Calculated properties

compound  space group  system  functional  remark  result
bilayer of GaSe-type In2SSe (Se-In-In-S from the bottom) on InSe in AbbA CbbC stacking  -  sites lettered from the bottom, anions in capitals, strained to a common lattice  optB86b-vdW  not checked against measurements; sensitive to the choice of valence shells  energy relative to AbbA BaaB stacking -5.32 meV per unit cell; interlayer spacing between the facing atomic planes 2.985 Å
Ga/Nb co-substituted Pca2₁ Hf0.5Zr0.5O2 (Ga on 12.5% of cation sites, Nb on 12.5% of cation sites)  -  stress-free, one quasi-random Hf12Zr12Ga4Nb4O64 cell, lowest unconstrained path found for polarization reversal in 32 formula units  PBEsol  not checked against measurements; the saddle is unconfirmed  switching barrier 6.3 meV per formula unit
gaseous GeClBr3  -  name: tribromochlorogermane  binary-encounter-Bethe (BEB) theory on Hartree-Fock orbitals with an ωB97M-V threshold  not checked against measurements  electron-impact ionization rate coefficient (Maxwellian electrons, kT = 2 eV) 3.1e-16 m³/s; electron-impact ionization rate coefficient (Maxwellian electrons, kT = 3 eV) 3.1e-15 m³/s; electron-impact ionization rate coefficient (Maxwellian electrons, kT = 5 eV) 2.3e-14 m³/s; electron-impact ionization rate coefficient (Maxwellian electrons, kT = 10 eV) 1.2e-13 m³/s
methylated a-SiO2 (SiOCH model) with 2.8 Si-CH3 and 1.4 OH per nm²  -  reaction O-H* + Ru(acac)2(CO)2 → O-Ru(acac)(CO)2* + Hacac (Ru(acac)2(CO)2 = bis(acetylacetonato)dicarbonylruthenium) at a full inhibitor layer of bis(dimethylamino)dimethylsilane (bound by SiMe2(NMe2)2 + H* → SiC4H12N* + C2H7N; 0.7 per nm²), 1.45 nm² cell, gas at 10 Pa  transition-state theory on HSE06-D3(BJ)//r2SCAN+rVV10  not checked against measurements; from a constrained structure, not a true saddle; one patch of a glass that a learned potential made; the slab may have a lower form; with estimated vibrations  Arrhenius activation energy of the reaction from the adsorbed state (250 °C) 1.41 eV; log10 of the rate constant of the reaction from the adsorbed state in s⁻¹ (250 °C) -1.9; log10 of the reverse rate constant in s⁻¹ (250 °C) 9.7; log10 of the reaction probability per collision (250 °C) -13.9
amorphous gallium zinc oxide with an atomic Ga:Zn ratio of 5:1  -  Ga atom (with a share of the trapped electrons; neighbours O at 1.95, 1.97, 1.99 and 2.17 Å; nearest metal Ga at 2.48 Å; 2.61 Å from the defect) at interstitial H (charge -1; as a hydroxyl; nearest metals Ga at 2.3 Å, Zn at 2.4 Å, Ga at 2.5 Å, Ga at 2.6 Å and Ga at 2.7 Å)  r2SCAN  such values missed their lab check; a learned potential made the glass; metals trap two of the electrons, and in HSE06 such forms are almost never as stable as charge +1; includes a lasting rearrangement of the glass  quadrupole coupling C_Q of ⁷¹Ga 32.2 MHz; field-gradient asymmetry η 0.77
amorphous InGaZnO4  -  O atom (bonded to 3 In; to 3 In and 1 Zn without the defect; 2.25 Å from the defect) at an O vacancy (charge +2; the missing O was bonded to 2 In, 1 Ga and 1 Zn; nearest metals Ga at 2.1 Å, In at 2.4 Å, Zn at 2.6 Å, In at 2.8 Å and Zn at 3.2 Å)  r2SCAN  such values missed their lab check; a learned potential made the glass; includes a lasting rearrangement of the glass  quadrupole coupling C_Q of ¹⁷O 3.93 MHz; field-gradient asymmetry η 0.54
bare AlN(10-10)  -  intact adsorbed EtSH, coverage 1.08 per nm²  r2SCAN on r2SCAN+rVV10 geometries  at best metastable, as a reacted form is lower  shift of the vacuum level by the adsorbate (relative to the adsorbate-free surface) -0.88 eV
monoclinic zirconium oxide  P21/c  strontium atom occupying a zirconium lattice site, charge -2  r2SCAN  such values missed their lab check, which had only other elements  initial-state Zr 3d binding-energy shift from the perfect crystal (one atom 3.4 Å from the defect's centre, the lower in value of 2 sorts there) -0.52 eV; initial-state Zr 3d binding-energy shift from the perfect crystal (one atom 3.4 Å from the defect's centre, the higher in value of 2 sorts there) -0.34 eV; initial-state Zr 3d binding-energy shift from the perfect crystal (mean over 2 atoms 3.5 Å from the defect's centre, the lower in value of 2 sorts there) -0.48 eV; initial-state Zr 3d binding-energy shift from the perfect crystal (mean over 2 atoms 3.5 Å from the defect's centre, the higher in value of 2 sorts there) -0.35 eV; initial-state Zr 3d binding-energy shift from the perfect crystal (one atom 3.6 Å from the defect's centre) -0.36 eV; initial-state Zr 3d binding-energy shift from the perfect crystal (one atom 4.0 Å from the defect's centre) -0.55 eV
gaseous PI3⁺  -  doublet, cation of: phosphorus triiodide  ωB97X-D3(BJ)  -  Hirshfeld charge on the P atom 0.20 e; Hirshfeld charge on each I atom 0.27 e; Hirshfeld spin population on the P atom 0.44; Hirshfeld spin population on each I atom 0.19
tetragonal pentatungsten trisilicide  I4/mcm  Cl substituting for W in an off-center position, the 4b W site  r2SCAN + defect scattering theory  not checked against measurements; spin-orbit coupling would change it  residual resistivity in the dilute limit (averaged over directions) 61.8 μΩ cm per at.%; residual resistivity in the dilute limit (along a) 57.0 μΩ cm per at.%; residual resistivity in the dilute limit (along c) 71.4 μΩ cm per at.%
sulfur vacancy in free-standing single-layer 1T-SnS2  -  -  dielectric-dependent range-separated hybrid r2SCAN  such values missed their lab check  transition level above valence band (+2/+1) 1.53 eV; transition level below conduction band (+2/+1) 2.05 eV; transition level relative to the vacuum level (+2/+1) -6.49 eV; transition level above valence band (+1/0) 1.89 eV; transition level below conduction band (+1/0) 1.69 eV; transition level relative to the vacuum level (+1/0) -6.13 eV
t-HfO2 (100) slab in vacuum (P42/nmc, 8 cation layers)  -  indexed on a 3.6 × 3.6 × 5.2 Å cell, with 3 NH3 taken up on each face per 37 Å² cell  r2SCAN+rVV10  not checked against measurements; some molecules are loosely bound and turn easily; sensitive to the arrangement of H; the k-mesh can miss a band edge  electron affinity (from the bulk band edge, face with the higher vacuum level) 0.29 eV; electron affinity (from the bulk band edge, face with the lower vacuum level) 0.23 eV